{"compound": "PbTa₂O₆", "space_group": "No. 123", "system": "+2.25% [001] uniaxial strain", "method": "r2SCAN", "direction-averaged optical dielectric constant": 5.502, "polarization-averaged long-wavelength refractive index": 2.346, "optical anisotropy Δn (n_e − n_o)": -0.082}
{"compound": "BaTiP2S8", "space_group": "P-3", "method": "r2SCAN", "remark": "doubtful", "direction-averaged optical dielectric constant": 8.864, "polarization-averaged long-wavelength refractive index": 2.977}
{"compound": "ordered Mg₀.₄Cd₀.₂Zn₀.₄O", "space_group": "No. 44", "method": "PBEsol", "remark": "doubtful", "direction-averaged optical dielectric constant": 4.479, "isotropic average of the lattice thermal conductivity tensor at 300 K [W/m-K]": 16.63, "orientation-averaged phonon thermal conductivity at 300 K for isotopically pure material [W/m-K]": 17.66, "polarization-averaged long-wavelength refractive index": 2.116}
{"compound": "K₄SnPbSe₂Te₂", "space_group": "No. 6", "method": "PBEsol", "remark": "doubtful", "direction-averaged optical dielectric constant": 6.053, "polarization-averaged long-wavelength refractive index": 2.460}
{"compound": "ZrPd2O6", "space_group": "P-31m", "method": "AK13", "direction-averaged optical dielectric constant": 8.734, "polarization-averaged long-wavelength refractive index": 2.955}
{"compound": "KTe", "space_group": "Pbam", "method": "SG4", "remark": "doubtful", "direction-averaged optical dielectric constant": 8.219, "polarization-averaged long-wavelength refractive index": 2.867}
{"compound": "ordered Cs₀.₅K₀.₅HO", "space_group": "No. 1", "method": "r2SCAN", "direction-averaged optical dielectric constant": 2.531, "polarization-averaged long-wavelength refractive index": 1.591}
{"compound": "ZnGaNO", "space_group": "No. 29", "method": "PBEsol", "remark": "doubtful", "direction-averaged optical dielectric constant": 5.420, "polarization-averaged long-wavelength refractive index": 2.328}
{"compound": "ZrGeO4", "space_group": "I41/amd", "method": "LDA", "direction-averaged optical dielectric constant": 4.497, "polarization-averaged long-wavelength refractive index": 2.121, "optical anisotropy Δn (n_e − n_o)": 0.094}
{"compound": "SrAl₂Te₄", "space_group": "No. 97", "method": "r2SCAN+D3(BJ)", "direction-averaged optical dielectric constant": 6.602, "polarization-averaged long-wavelength refractive index": 2.569}
{"compound": "ZnInGaTe₂Se₂", "space_group": "No. 5", "method": "PBEsol", "remark": "doubtful", "direction-averaged optical dielectric constant": 9.939, "polarization-averaged long-wavelength refractive index": 3.153}
{"compound": "Ba₂Sb₂O₅", "space_group": "No. 14", "method": "PBEsol", "direction-averaged optical dielectric constant": 5.301, "polarization-averaged long-wavelength refractive index": 2.303}
{"compound": "SrO2", "space_group": "Cmcm", "method": "LDA", "direction-averaged optical dielectric constant": 2.877, "polarization-averaged long-wavelength refractive index": 1.696}
{"compound": "Cs2Sn2Br5Cl", "space_group": "Pmc21", "method": "PBEsol", "direction-averaged optical dielectric constant": 4.196, "polarization-averaged long-wavelength refractive index": 2.049}
{"compound": "SrPtO₃", "space_group": "No. 182", "method": "r2SCAN", "direction-averaged optical dielectric constant": 4.307, "polarization-averaged long-wavelength refractive index": 2.075, "optical anisotropy Δn (n_e − n_o)": 0.580}
{"compound": "Cu₅AuAs₂", "space_group": "No. 139", "method": "PBEsol", "remark": "doubtful", "direction-averaged optical dielectric constant": 9.202, "polarization-averaged long-wavelength refractive index": 3.034}
{"compound": "CsMg₄PAs₂", "space_group": "No. 123", "system": "at p = 1.5 GPa", "method": "PBEsol", "remark": "doubtful", "direction-averaged optical dielectric constant": 7.655, "polarization-averaged long-wavelength refractive index": 2.767}
{"compound": "NaCd2InS4", "space_group": "I-42m", "method": "r2SCAN+D4", "direction-averaged optical dielectric constant": 4.821, "polarization-averaged long-wavelength refractive index": 2.196}
{"compound": "Mg₂SiSe₄", "space_group": "No. 121", "method": "PBEsol", "direction-averaged optical dielectric constant": 5.219, "polarization-averaged long-wavelength refractive index": 2.285, "optical anisotropy Δn (n_e − n_o)": -0.002}
{"compound": "CaAs2O6", "space_group": "C2/m", "method": "PBEsol", "direction-averaged optical dielectric constant": 3.191, "polarization-averaged long-wavelength refractive index": 1.786, "measured": "CaAs2O6 (P-31m): refractive index 1.629 (at 589 nm, least principal value)"}
{"compound": "ordered In₀.₈Al₀.₂P", "space_group": "No. 119", "method": "PBEsol", "remark": "doubtful", "direction-averaged optical dielectric constant": 10.55, "isotropic average of the lattice thermal conductivity tensor at 300 K [W/m-K]": 28.67, "κ_L perpendicular to c at 300 K [W/m-K]": 32.57, "orientation-averaged phonon thermal conductivity at 300 K for isotopically pure material [W/m-K]": 28.77, "polarization-averaged long-wavelength refractive index": 3.248}
{"compound": "ordered MgZn₀.₅Cd₀.₅PtO₄", "space_group": "No. 44", "method": "r2SCAN", "direction-averaged optical dielectric constant": 4.936, "polarization-averaged long-wavelength refractive index": 2.222}
{"compound": "ordered K₁.₅Na₀.₅HOCl", "space_group": "No. 6", "method": "r2SCAN", "direction-averaged optical dielectric constant": 2.282, "polarization-averaged long-wavelength refractive index": 1.511}
{"compound": "Cs₂Ag₂Si₃C", "space_group": "No. 25", "method": "r2SCAN", "remark": "doubtful", "direction-averaged optical dielectric constant": 4.565, "polarization-averaged long-wavelength refractive index": 2.137}